Computed values

Q: What does r2SCAN meta-GGA give for TiW2N4 (Pnnm)?
A: The mass per unit volume is 10.62 g/cc, the E_coh is 6.71 eV per atom and the total DOS at the Fermi energy is 0.057 per eV per atom.

Q: What does r2SCANh give for Rb32AcTi7O31F (P1)?
A: The calculated bandgap energy is 3.35 eV.

Task: estimate the r2SCAN+rVV10 result for TlGeAsO6 (P-31c).
Answer: enthalpy of formation -1.44 eV per atom

Q: What does HSE06 hybrid DFT give for Sc3BO6 (Pnma)?
A: The calculated Eg^dir is 6.31 eV.

Q: What does r2SCAN0 give for Mg8(TeO4)(SO4)7 (Cm)?
A: The average volume per atom is 11.1 Å3/atom.

Q: What does r2SCAN meta-GGA give for PbMg15Te16 (I-43m)?
A: The enthalpy of formation is -1.00 eV per atom.

Q: What does r2SCAN+rVV10, averaged at 300 K give for ScSbO4 (I4_1/a)?
A: The average hole effective mass is 1.84 m_0.

Task: estimate the HSE06 hybrid DFT result for Cu2CdGeTeSe3 (Cm).
Answer: calculated bandgap energy 0.79 eV

Q: What does r2SCAN meta-GGA give for In2WO4 (Fd-3m)?
A: The magnetic moment per atom is 0.00 μ_B/atom.

Task: estimate the r2SCAN+DMFT at 600 K with a fixed double counting, paramagnetic result for CaLu2Rh2GeSi2 (Cmcm) (double counting: fixed, kelvin: 600).
Answer: paramagnetic DMFT band gap 0.0 eV, DMFT mass enhancement 1/Z 1.04, γ per formula unit (DMFT) 8.9 mJ/(mol K²), largest screened local moment along one axis from paramagnetic DMFT 0.01 μB and largest single-axis instantaneous local moment from dynamical mean-field theory 1.14 μB

Task: estimate the r2SCAN meta-GGA result for Cr31Rh5Al4 (P4/mmm).
Answer: enthalpy of formation -0.23 eV per atom

Task: estimate the r2SCAN+rVV10 result for Ag3VS4 (Pmn21).
Answer: minimum anti-site pair energy 2.93 eV